Computed values

Si9Ge3N16 in P1, C substituting for N (site 3 of 16), 1 in 16
functional: MACE-MPA-0 (machine-learned potential)
substitution energy: 2.70 eV

Mo2SSeTe2 in P3m1, Bi substituting for Mo (next to 6 Te), 1 in 8
functional: rev-vdW-DF2
substitution energy: 3.65 eV